{"compound": "hexagonal Zr2RuGa3(10-10) surface", "space_group": "P63/mmc", "system": "t_film = 13.5 Å", "method": "DFT-PBEsol", "work function Φ [eV]": 3.73}
{"compound": "tetragonal Al8Si(101) surface", "space_group": "I4/mmm", "system": "t_film = 14.4 Å", "method": "DFT-PBEsol", "work function Φ [eV]": 4.19}
{"compound": "orthorhombic PtAu4Ag(010) surface", "space_group": "Cmc21", "system": "t_film = 22.1 Å", "method": "DFT-r2SCAN", "remark": "doubtful: the cells may differ in a second way, such as a distortion that only some of them made, so their differences needn't come from the stated change", "work function Φ [eV]": 4.92}
{"compound": "tetragonal MgZr2Ir3(101) surface", "space_group": "P4/mmm", "system": "t_film = 12.4 Å", "method": "r²SCAN+SOC", "work function Φ [eV]": 3.58}
{"compound": "MgAg8Sn2", "space_group": "C2/m", "system": "(110) surface, 3.9 Å film", "method": "r²SCAN+rVV10", "work function Φ [eV]": 4.49}
{"compound": "tetragonal Ca2MgAu(110) surface", "space_group": "P4/mmm", "system": "t_film = 10.2 Å", "method": "sX-LDA", "work function Φ [eV]": 2.97}
{"compound": "tetragonal FeRhPd(100) surface", "space_group": "P4/nmm", "system": "t_film = 5.4 Å", "method": "DFT (LDA)", "remark": "doubtful: the cells may differ in a second way, such as a distortion that only some of them made, so their differences needn't come from the stated change", "work function Φ [eV]": 4.73}
{"compound": "AgIn5", "system": "(010) film, about 13 Å thick, with Ga for the outermost In", "method": "optB88-vdW", "work function Φ [eV]": 4.46}
{"compound": "tetragonal Cu2Ge(100) surface", "space_group": "P4/nmm", "system": "t_film = 9.2 Å", "method": "r²SCAN+SOC", "work function Φ [eV]": 4.72}
{"compound": "Sb4S2SeTe3", "space_group": "Cm", "system": "sheet, 3 layers", "method": "HISS+SOC", "remark": "doubtful", "work function Φ [eV]": 6.28}
{"compound": "tetragonal CoPtNi2(100) surface", "space_group": "I-4m2", "system": "t_film = 5.4 Å", "method": "DFT-r2SCAN", "work function Φ [eV]": 4.90}
{"compound": "Sc2CF2", "system": "point defect V_Sc^{0} in a sheet, periodic cell with 35 atoms", "method": "DFT-HSE06", "remark": "doubtful", "work function Φ [eV]": 5.84}
{"compound": "Sc2SbSe", "space_group": "R-3m", "system": "(11-20) surface, 9.9 Å film", "method": "DFT-HSE06", "work function Φ [eV]": 3.49}
{"compound": "BaCoSi2", "system": "(100) surface slab, slab thickness of about 10 Å, indexed in the ordered cell, Ba atoms nearest the surface replaced with La", "method": "HISS", "work function Φ [eV]": 3.82}
{"compound": "anti-rutile dititanium nitride(001) surface", "system": "t_film = 6.0 Å", "method": "BLYP", "work function Φ [eV]": 2.24}
{"compound": "Ta2WTiC4", "space_group": "I-4m2", "system": "(100) surface, 4.4 Å film", "method": "r²SCAN+SOC", "remark": "doubtful", "work function Φ [eV]": 3.34}
{"compound": "rhombohedral BaSrPdAl(11-20) surface", "space_group": "R3m", "system": "t_film = 4.4 Å", "method": "v2-sregTM", "work function Φ [eV]": 2.54}
{"compound": "orthorhombic SrPd5Bi2(001) surface", "space_group": "Immm", "system": "t_film = 17.2 Å", "method": "DFT-r2SCAN", "work function Φ [eV]": 4.30}
{"compound": "Y6As5Bi", "space_group": "C2/m", "system": "(010) surface, 18.6 Å film", "method": "DFT-PBEsol", "work function Φ [eV]": 3.72}
{"compound": "ZrTi2Mn", "space_group": "P4/mmm", "system": "(110) surface, 4.2 Å film", "method": "HSEsol", "work function Φ [eV]": 3.94}
{"compound": "rhombohedral Sr4S3(10-11) surface", "space_group": "R-3m", "system": "t_film = 7.3 Å", "method": "rev-vdW-DF2", "work function Φ [eV]": 3.37}
{"compound": "orthorhombic BaCa2Sn(001) surface", "space_group": "Cmcm", "system": "t_film = 4.5 Å", "method": "DFT-r2SCAN", "work function Φ [eV]": 2.34}
{"compound": "hexagonal ScCu3Ga2(10-10) surface", "space_group": "P63/mmc", "system": "t_film = 10.7 Å", "method": "DFT-HSE06", "work function Φ [eV]": 4.53}
{"compound": "AuIn8Bi2", "system": "(100) surface slab, slab thickness of about 8 Å, indexed in the ordered cell, In atoms nearest the surface replaced with Ag", "method": "DFT-r2SCAN", "work function Φ [eV]": 4.05}